{"compound": "Zr6CrBi2", "space_group": "P-62m", "method": "r2SCAN", "mean Bader basin volume (Zr) [Å³]": 19.3, "mean Bader basin volume (Cr) [Å³]": 23.6, "mean Bader basin volume (Bi) [Å³]": 33.1}
{"compound": "thulium indium sulfide (Tm3InS6)", "space_group": "Pnnm, #58", "method": "r2SCAN", "mean Bader basin volume (Tm) [Å³]": 14.3, "mean Bader basin volume (In) [Å³]": 14.5, "mean Bader basin volume (S) [Å³]": 24.8}
{"compound": "SrRh2Si2", "space_group": "I4/mmm", "method": "r2SCAN", "mean Bader basin volume (Sr) [Å³]": 17.2, "mean Bader basin volume (Rh) [Å³]": 20.1, "mean Bader basin volume (Si) [Å³]": 16.3}
{"compound": "iron niobium oxide (FeNbO4)", "space_group": "Pna2_1, #33", "method": "r²SCAN+U", "mean Bader basin volume (Fe) [Å³]": 7.7, "mean Bader basin volume (Nb) [Å³]": 9.1, "mean Bader basin volume (O) [Å³]": 12.3}
{"compound": "europium bismuth oxide (Eu4Bi2O)", "space_group": "I4/mmm, #139", "method": "r²SCAN+rVV10", "mean Bader basin volume (Eu) [Å³]": 22.0, "mean Bader basin volume (Bi) [Å³]": 50.2, "mean Bader basin volume (O) [Å³]": 14.2}
{"compound": "C4N5S3Cl3", "space_group": "P21/m", "method": "r²SCAN+rVV10", "mean Bader basin volume (C) [Å³]": 6.4, "mean Bader basin volume (N) [Å³]": 15.6, "mean Bader basin volume (S) [Å³]": 20.1, "mean Bader basin volume (Cl) [Å³]": 28.3}
{"compound": "rubidium strontium protactinium sulfide (Rb2SrPaS4)", "space_group": "P2/m, #10", "method": "r²SCAN+rVV10", "mean Bader basin volume (Rb) [Å³]": 28.4, "mean Bader basin volume (Sr) [Å³]": 18.8, "mean Bader basin volume (Pa) [Å³]": 20.9, "mean Bader basin volume (S) [Å³]": 34.9}
{"compound": "zirconium telluride (Zr2Te3)", "space_group": "P2_1/m, #11", "method": "r²SCAN+rVV10", "mean Bader basin volume (Zr) [Å³]": 15.9, "mean Bader basin volume (Te) [Å³]": 37.1}